Simulation summary

Crystal	Space group	Theory	Remark	Result
Ag2IrO4	#12	r2SCAN	-	elastic constant (C44) 21.0 GPa; elastic constant (C55) 60.0 GPa; elastic constant (C66) 33.9 GPa; elastic constant (C15) 23.6 GPa; elastic constant (C25) 18.9 GPa; elastic constant (C35) 58.4 GPa
Ba2CaCoV2F14	C2/c	r²SCAN+U	-	elastic constant (C44) 30.9 GPa; elastic constant (C55) 24.5 GPa; elastic constant (C66) 35.4 GPa; elastic constant (C15) -0.7 GPa; elastic constant (C25) -1.3 GPa; elastic constant (C35) 3.1 GPa
ScPd2AuZn2	#164	r2SCAN	-	elastic constant (C11) 200 GPa; elastic constant (C12) 115 GPa; elastic constant (C13) 94.3 GPa; elastic constant (C33) 202 GPa; elastic constant (C44) 24.1 GPa; elastic constant (C14) -23.0 GPa
Sr3Ga4	Immm	r2SCAN	-	elastic constant (C11) 83.2 GPa; elastic constant (C12) 22.9 GPa; elastic constant (C13) 22.2 GPa; elastic constant (C22) 57.4 GPa; elastic constant (C23) 24.5 GPa; elastic constant (C33) 57.0 GPa
TiV2B4	#71	r2SCAN	-	elastic constant (C11) 663 GPa; elastic constant (C12) 134 GPa; elastic constant (C13) 65.8 GPa; elastic constant (C22) 501 GPa; elastic constant (C23) 128 GPa; elastic constant (C33) 680 GPa
MgPSeS2	C2/m	r²SCAN+rVV10	-	elastic constant (C46) -1.1 GPa
ZrCuSi	Pnma	r2SCAN	-	elastic constant (C11) 260 GPa; elastic constant (C12) 99.4 GPa; elastic constant (C13) 91.9 GPa; elastic constant (C22) 262 GPa; elastic constant (C23) 126 GPa; elastic constant (C33) 248 GPa
SrBi2F8	#12	r2SCAN	elastically unstable	elastic constant (C11) 156 GPa; elastic constant (C12) 51.0 GPa; elastic constant (C13) 34.0 GPa; elastic constant (C22) 155 GPa; elastic constant (C23) 50.9 GPa; elastic constant (C33) 128 GPa
La2Pd3InGa4	#115	r2SCAN	-	elastic constant (C11) 146 GPa; elastic constant (C12) 56.7 GPa; elastic constant (C13) 85.2 GPa; elastic constant (C33) 139 GPa; elastic constant (C44) 41.0 GPa; elastic constant (C66) 15.1 GPa
BaSr2Al9	R-3m	r2SCAN	-	elastic constant (C11) 97.9 GPa; elastic constant (C12) 27.1 GPa; elastic constant (C13) 34.0 GPa; elastic constant (C33) 110 GPa; elastic constant (C44) 37.8 GPa; elastic constant (C14) -6.2 GPa
C6H10	#2	r²SCAN+rVV10	-	elastic constant (C44) 6.3 GPa; elastic constant (C55) 4.6 GPa; elastic constant (C66) 10.5 GPa; elastic constant (C14) -0.5 GPa; elastic constant (C15) -0.1 GPa; elastic constant (C16) 0.3 GPa
Cs2LiRhH6	#164	r2SCAN	-	elastic constant (C11) 34.6 GPa; elastic constant (C12) 14.0 GPa; elastic constant (C13) 0.7 GPa; elastic constant (C33) 60.4 GPa; elastic constant (C44) 5.9 GPa; elastic constant (C14) 1.8 GPa
La4BiTe3	I4/mmm	r²SCAN+rVV10	-	elastic constant (C11) 149 GPa; elastic constant (C12) 13.8 GPa; elastic constant (C13) 13.2 GPa; elastic constant (C33) 151 GPa; elastic constant (C44) 14.2 GPa; elastic constant (C66) 14.2 GPa
juangodoyite Na2Cu(CO3)2	#14	r2SCAN	-	elastic constant (C44) 36.3 GPa; elastic constant (C55) 17.5 GPa; elastic constant (C66) 23.3 GPa; elastic constant (C15) -0.4 GPa; elastic constant (C25) 7.2 GPa; elastic constant (C35) 0.4 GPa
SrYIn2	#123	r2SCAN	-	elastic constant (C11) 53.0 GPa; elastic constant (C12) 36.5 GPa; elastic constant (C13) 36.5 GPa; elastic constant (C33) 59.5 GPa; elastic constant (C44) 36.1 GPa; elastic constant (C66) 42.5 GPa
HfTi2Ni4As4	#6	r2SCAN	-	elastic constant (C44) 84.4 GPa; elastic constant (C55) 71.0 GPa; elastic constant (C66) 76.8 GPa; elastic constant (C15) 4.4 GPa; elastic constant (C25) 2.8 GPa; elastic constant (C35) 8.1 GPa